formula	symmetry	functional	computed band-gap energy [eV]
Li2GeSiS4	Pmn21	HSE06	2.46